1. Ti3NbSi8 (titanium niobium silicide) (Cm): PET-OMat-S (machine-learned potential) frequency of the lowest Γ-point optical mode (negative values denote imaginary frequencies) 156.3 cm^-1
2. LaV2BiO6 (lanthanum vanadium bismuth oxide) (R32): DFT-PBEsol volume 12 Å3/atom
3. Al3 As2 Ga2 N3 (Cm): DFT-PBEsol ρ 4.701 g/cc, average nearest-neighbour interatomic distance 2.108 Å, length of lattice vector a 5.414 Å, unit-cell parameter b 3.165 Å, c-axis lattice parameter 17.00 Å, interaxial angle β in the conventional cell 90.28 °
4. TaNbN (tantalum niobium nitride) (P3m1): DFT-PBE density of states N(E) averaged over approximately EF ± 0.2 eV 0.400 states/eV per atom, average vF 6.230 10⁵ m/s, orientationally averaged unscreened plasma frequency 5.842 eV, in-plane Drude plasma frequency 5.606 eV, ħω_p,c 6.286 eV, direction-averaged resistivity scaling figure of merit (ρ0λ) 10.24 10⁻¹⁶ Ω m²